Q: What does r2SCAN shifted to the HSE06 gap give for Zr3Pt3Sb4 (space group I-43d)?
A: The long-wavelength refractive index is 4.92, the high-frequency dielectric constant is 24.2, the refractive index at a wavelength of 589 nm is 5.42, the photon energy hν at the 1 per micron onset of direct absorption is 1.38 eV, the calculated absorption onset relative to the band gap is 0.28 eV and the photon energy hν at the 10 per micron onset of direct absorption is 1.46 eV.

Task: estimate the r2SCAN shifted to the HSE06 gap result for KYb(BH4)4 (space group C2/c).
Answer: long-wavelength refractive index 1.47, high-frequency dielectric constant 2.17, refractive index at a wavelength of 589 nm 1.49, Δn(λ → ∞) 0.012, birefringence value (Δn) at λ = 589 nm 0.013 and Abbe no. 62

Task: estimate the r2SCAN+rVV10 shifted to the HSE06 gap result for BaCeCu2Cl8 (space group P-3).
Answer: long-wavelength refractive index 2.33, high-frequency dielectric constant 5.44, refractive index at a wavelength of 589 nm 2.22, Δn(λ → ∞) 0.104, birefringence value (Δn) at λ = 589 nm 1.196 and photon energy hν at the 1 per micron onset of direct absorption 1.59 eV

Task: estimate the r2SCAN shifted to the HSE06 gap result for Rb3In(OH)6 (space group R-3c).
Answer: long-wavelength refractive index 1.57, high-frequency dielectric constant 2.46, refractive index at a wavelength of 589 nm 1.59, Δn(λ → ∞) 0.014, birefringence value (Δn) at λ = 589 nm 0.011 and Abbe no. 50

Q: What does r2SCAN shifted to the HSE06 gap give for NaCl-type RaO?
A: The long-wavelength refractive index is 1.95, the high-frequency dielectric constant is 3.79, the refractive index at a wavelength of 589 nm is 1.99, the Abbe no. is 27, the photon energy hν at the 1 per micron onset of direct absorption is 3.53 eV and the calculated absorption onset relative to the band gap is 0.41 eV.

Task: estimate the r2SCAN+rVV10 shifted to the HSE06 gap result for Cs2CuBrCl6 (space group I4/mmm).
Answer: long-wavelength refractive index 2.55, high-frequency dielectric constant 6.51, Δn(λ → ∞) 0.491, birefringence value (Δn) at λ = 589 nm 1.587, photon energy hν at the 1 per micron onset of direct absorption 1.37 eV and calculated absorption onset relative to the band gap 0.00 eV

Q: What does r2SCAN+U shifted to the HSE06 gap give for BaGdFe2O5 (space group Pmma)?
A: The long-wavelength refractive index is 2.19, the high-frequency dielectric constant is 4.79, the refractive index at a wavelength of 589 nm is 2.30, the Δn(λ → ∞) is 0.046, the birefringence value (Δn) at λ = 589 nm is 0.082 and the photon energy hν at the 1 per micron onset of direct absorption is 2.38 eV.

Task: estimate the r2SCAN shifted to the HSE06 gap result for CdNbO3F (space group P21/m).
Answer: long-wavelength refractive index 1.95, high-frequency dielectric constant 3.79, refractive index at a wavelength of 589 nm 1.99, Δn(λ → ∞) 0.141, birefringence value (Δn) at λ = 589 nm 0.150 and Abbe no. 33

Task: estimate the r2SCAN+rVV10 shifted to the HSE06 gap result for KZnP (space group P-6m2).
Answer: long-wavelength refractive index 2.60, high-frequency dielectric constant 6.75, refractive index at a wavelength of 589 nm 2.97, Δn(λ → ∞) 0.667, birefringence value (Δn) at λ = 589 nm 1.021 and photon energy hν at the 1 per micron onset of direct absorption 1.79 eV

Q: What does r2SCAN shifted to the HSE06 gap give for RbPtAtO6 (space group P312)?
A: The long-wavelength refractive index is 2.29, the high-frequency dielectric constant is 5.24, the refractive index at a wavelength of 589 nm is 2.95, the Δn(λ → ∞) is 0.526, the birefringence value (Δn) at λ = 589 nm is 1.321 and the photon energy hν at the 1 per micron onset of direct absorption is 2.32 eV.

Q: What does r2SCAN+U shifted to the HSE06 gap give for FeP3O9 (space group P-1)?
A: The long-wavelength refractive index is 1.69, the high-frequency dielectric constant is 2.86, the refractive index at a wavelength of 589 nm is 1.72, the Δn(λ → ∞) is 0.097, the birefringence value (Δn) at λ = 589 nm is 0.125 and the Abbe no. is 25.

Task: estimate the r2SCAN shifted to the HSE06 gap result for SnS2 (space group Fd-3m).
Answer: long-wavelength refractive index 2.57, high-frequency dielectric constant 6.60, refractive index at a wavelength of 589 nm 2.74, photon energy hν at the 1 per micron onset of direct absorption 2.81 eV, calculated absorption onset relative to the band gap 0.73 eV and photon energy hν at the 10 per micron onset of direct absorption 3.47 eV
Experiment gives SnS2 (P-3m1) a refractive index of 2.85 (in the basal plane) and an electronic permittivity of 7.6 (in the basal plane, infrared reflectivity).

Task: estimate the r2SCAN+rVV10 shifted to the HSE06 gap result for (ClO2)SbF6 (space group P2/c).
Answer: long-wavelength refractive index 1.59, high-frequency dielectric constant 2.54, refractive index at a wavelength of 589 nm 1.62, Δn(λ → ∞) 0.179, birefringence value (Δn) at λ = 589 nm 0.195 and Abbe no. 27

Q: What does r2SCAN+rVV10 shifted to the HSE06 gap give for KPb2BiCl8 (space group P2/m)?
A: The long-wavelength refractive index is 1.96, the high-frequency dielectric constant is 3.85, the refractive index at a wavelength of 589 nm is 2.03, the Δn(λ → ∞) is 0.049, the birefringence value (Δn) at λ = 589 nm is 0.058 and the Abbe no. is 18.

Q: What does r2SCAN+rVV10 shifted to the HSE06 gap give for α-Bi5O7I?
A: The long-wavelength refractive index is 2.34, the high-frequency dielectric constant is 5.46, the refractive index at a wavelength of 589 nm is 2.44, the Δn(λ → ∞) is 0.043, the birefringence value (Δn) at λ = 589 nm is 0.056 and the Abbe no. is 17.

Q: What does r2SCAN shifted to the HSE06 gap + SOC give for ZnGa2Te4 (space group P-42m)?
A: The long-wavelength refractive index is 3.02, the high-frequency dielectric constant is 9.09, the refractive index at a wavelength of 589 nm is 3.51, the Δn(λ → ∞) is 0.041, the birefringence value (Δn) at λ = 589 nm is 0.058 and the photon energy hν at the 1 per micron onset of direct absorption is 1.36 eV.

Q: What does r2SCAN shifted to the HSE06 gap give for Li3AuSe2 (space group Ibam)?
A: The long-wavelength refractive index is 2.36, the high-frequency dielectric constant is 5.59, the refractive index at a wavelength of 589 nm is 2.51, the Δn(λ → ∞) is 0.106, the birefringence value (Δn) at λ = 589 nm is 0.107 and the Abbe no. is 12.

Q: What does r2SCAN+rVV10 shifted to the HSE06 gap give for Sr2LaPaBi4 (space group P2/m)?
A: The long-wavelength refractive index is 4.11, the high-frequency dielectric constant is 16.9, the refractive index at a wavelength of 589 nm is 3.35, the Δn(λ → ∞) is 0.418, the birefringence value (Δn) at λ = 589 nm is 0.337 and the photon energy hν at the 1 per micron onset of direct absorption is 0.56 eV.

Task: estimate the r2SCAN+rVV10 shifted to the HSE06 gap result for RbTlAgBr6 (space group C2).
Answer: long-wavelength refractive index 2.12, high-frequency dielectric constant 4.49, refractive index at a wavelength of 589 nm 2.55, Δn(λ → ∞) 0.349, birefringence value (Δn) at λ = 589 nm 1.030 and photon energy hν at the 1 per micron onset of direct absorption 1.30 eV

Q: What does r2SCAN shifted to the HSE06 gap give for Rb2TcF6 (space group P-3m1)?
A: The long-wavelength refractive index is 1.54, the high-frequency dielectric constant is 2.38, the refractive index at a wavelength of 589 nm is 1.56, the Δn(λ → ∞) is 0.023, the birefringence value (Δn) at λ = 589 nm is 0.024 and the Abbe no. is 63.

Q: What does r2SCAN+rVV10 shifted to the HSE06 gap give for Rb3InNp2S6 (space group C2/m)?
A: The long-wavelength refractive index is 2.61, the high-frequency dielectric constant is 6.82, the refractive index at a wavelength of 589 nm is 1.63, the Δn(λ → ∞) is 0.680, the birefringence value (Δn) at λ = 589 nm is 1.021 and the photon energy hν at the 1 per micron onset of direct absorption is 1.27 eV.

Q: What does r2SCAN+U shifted to the HSE06 gap give for BiIn2CrO6 (space group R3)?
A: The long-wavelength refractive index is 2.26, the high-frequency dielectric constant is 5.12, the refractive index at a wavelength of 589 nm is 2.36, the Δn(λ → ∞) is 0.041, the birefringence value (Δn) at λ = 589 nm is 0.037 and the Abbe no. is 16.

Task: estimate the r2SCAN shifted to the HSE06 gap result for CsAmW2O8 (space group C2/c).
Answer: long-wavelength refractive index 2.02, high-frequency dielectric constant 4.08, refractive index at a wavelength of 589 nm 2.06, Δn(λ → ∞) 0.052, birefringence value (Δn) at λ = 589 nm 0.056 and Abbe no. 35

Task: estimate the r2SCAN+rVV10 shifted to the HSE06 gap result for C16H14O6 (space group Pba2).
Answer: long-wavelength refractive index 1.89, high-frequency dielectric constant 3.58, refractive index at a wavelength of 589 nm 2.00, Δn(λ → ∞) 0.370, birefringence value (Δn) at λ = 589 nm 0.467 and Abbe no. 9.1